With r²SCANh, we obtain for 2H-LiTaS2 (space group P6_3/mmc, #194) a calculated least direct gap of 2.21 eV, a calculated band gap with spin-orbit coupling of 1.23 eV, a density of 6.72 g/cm³ and an energy above competing phases of -57 meV/atom.

With DFT (r2SCAN), we obtain for a (01-1)-oriented triclinic Ni3Pt2 surface (space group P-1, #2) (remark: on (01−1), C next to Ni, H to Ni and Pt) a barrier to splitting adsorbed CH4 in r2SCAN of 0.90 eV, a barrier to splitting gaseous CH4 in r2SCAN of 0.818 eV, an energy of CH4's fragments side by side in r2SCAN of 0.09 eV and a transition-state energy for splitting CH4 in r2SCAN of 0.82 eV.

Calculations on a (311)-oriented full-Heusler Ni2ZrGa surface (spin polarisation off) with DFT (PBEsol) yield a work function of 4.25 eV.

With DFT (r2SCAN), we obtain for hexagonal Lu2ReIr3 (space group P6_3/mmc, #194) a density of 17.70 g/cm³, an energy above competing phases of 19 meV/atom, a cohesive energy of 7.04 eV/atom and a states at Fermi level of 0.90 per eV per atom.

With r²SCAN+rVV10, we obtain for tetragonal Li2Sr2Nb3O10 (space group I4/mmm, #139) a surface energy of the lowest termination of the easiest face of 0.78 J/m².

Calculations on tetragonal HgBeS2 (space group I-42d, #122) with DD-r²SCANH with spin-orbit coupling yield a calculated band gap of 2.81 eV.

Calculations on Nd3Ir (space group Pnma) with DFT (r2SCAN) (remark: 4f moments left out; the magnetic order is undecided) yield a magnetic moment of 0.09 μB/atom.

Calculations on triclinic Mg8Hg3MoS12 (space group P1, #1) with DFT (r2SCAN) yield a bulk modulus of 56 GPa.

With DFT (r2SCAN), we obtain for a (210)-oriented CaGeO3 perovskite surface (space group Pnma, #62) a surface energy of 1.28 J/m2.

Calculations on a neutral aluminum vacancy defect in monoclinic AlVW2O8 (space group P2/c, #13) with r²SCAN+U yield a change of the net moment by a vacancy of 3 μB.

Calculations on a (010)-oriented monoclinic MgZn2Te3 surface (space group Cc, #9) with r²SCAN+rVV10 yield a semilocal electron affinity of 3.47 eV and a semilocal ionisation energy of 5.65 eV.

With hybrid DFT (HSE06), we obtain for orthorhombic Mg2WO5 (space group Cmcm, #63) a volume of 12.0 Å³/atom.